{"compound": "TiNiAl6", "space_group": "C2", "system": "-2.4% uniaxial strain along [100]", "method": "DFT (PBEsol)", "calculated band gap [eV]": 0.00}